DFT results

* gas-phase dissociation InMe(NHMe)⁺ → InMe + NHMe⁺ (rearranged): ωB97M-V//ωB97X-D3(BJ) (remark: not checked against measurements) dissociation energy at 0 K 1.11 eV
* gas-phase dissociation TeH(iPr)⁻ (in loosely held pieces) → TeH⁻ + iPr: ωB97M-V//ωB97X-D3(BJ) (remark: not checked against measurements) dissociation energy at 0 K 0.17 eV